Simulation summary

* monoclinic SnGe5Se3Te2S in #8: r²SCAN (remark: doubtful: it includes the strain energy of another functional's geometry) energy of mixing from SnGe5Se3Te3 and SnGe5Se3S3 in the Cm structure 4.496 meV/atom
* monoclinic SnGe5Se3TeS2 in #8: r²SCAN (remark: doubtful: it includes the strain energy of another functional's geometry) energy of mixing from SnGe5Se3Te3 and SnGe5Se3S3 in the Cm structure 0.422 meV/atom